BaSrZr₂O₆ in #123, +3.6% biaxial strain in the (001) plane; PET-OMat-S+D3(BJ) (machine-learned potential); V/N: 15.4 Å^3/atom
W₃MoCrN₅ in #156; GGA-PBEsol; unit-cell edge length a: 2.823 Å; lattice parameter c: 14.02 Å; calculated density: 13.21 g/cm^3; mean nearest-neighbour distance: 2.133 Å; shortest W–neighbor distance in the first coordination shell: 2.130 Å; longest W–neighbour distance in the first coordination sphere: 2.199 Å
MgAg₅Cd₄ in #123; r²SCAN; average DOS within approximately ±0.2 eV of the Fermi level: 0.241 states/eV per atom
MgGeN₂ in #156, +3% uniaxial strain along [0001]; TPSS; V/N: 12.3 Å^3/atom
NbWTe₄, sheet, +3% biaxial strain in its plane; GGA-PBE; energy difference ΔE with respect to the unstrained lattice: 15.42 meV atom⁻¹; avg. in-plane σ_2D (tension > 0): 2.130 N/m
YSc₃InN₅ in #160; PET-OMat-S (machine-learned potential); bulk modulus: 178 GPa
Sc₃InN₄ in #139; GGA-PBEsol; minimum optical phonon frequency ω_min at the Γ point (imaginary modes negative): 169.6 cm-1
Pb₂HfTiO₆ in #225; GGA-PBEsol; V/N: 12.9 Å^3/atom